Computed values

| crystal | space group | method | remark | result |
|---|---|---|---|---|
| In3Ga4P6As | R3m | LDA | - | orientationally averaged effective hole mass (harmonic average) 0.124 m0 |
| Ca2SbH | P4/nmm | WC | - | orientationally averaged effective hole mass (harmonic average) 0.416 m0 |
| AlGa2SbO7 | Cm | r²SCAN+D3(BJ) | - | orientationally averaged effective hole mass (harmonic average) 3.540 m0 |
| LuSb2O4Cl | P4/mmm | LDA (VWN) | - | orientationally averaged effective hole mass (harmonic average) 0.813 m0 |
| SnSi3CGe3 | Pmm2 | HLE17 | - | orientationally averaged effective hole mass (harmonic average) 0.115 m0 |
| Cs2I5Cl | R-3m | GGA-PBEsol | - | orientationally averaged effective hole mass (harmonic average) 1.296 m0; Γ-point frequency of the computational cell's topmost phonon branch 189.9 cm^-1; ΔH_mix relative to CsCl3 (R-3m) and CsI3 (R-3m) 50.86 meV atom⁻¹ |
| B3N2P | I-4m2 | LDA | doubtful | orientationally averaged effective hole mass (harmonic average) 0.291 m0 |
| Sr5Mg3Ge4 | P-43m | GGA-PBEsol | doubtful | orientationally averaged effective hole mass (harmonic average) 1.377 m0 |
| KGaH2 | Cmcm | r²SCAN | doubtful | orientationally averaged effective hole mass (harmonic average) 0.299 m0 |
| Ba2CdO3 | Immm | r²SCAN | - | orientationally averaged effective hole mass (harmonic average) 1.286 m0 |
| KNa2BP2 | I4/mmm | GGA-PBEsol | - | orientationally averaged effective hole mass (harmonic average) 0.941 m0 |
| Ba3Mg2Cu2As4 | P-3m1 | TASK | - | orientationally averaged effective hole mass (harmonic average) 0.196 m0 |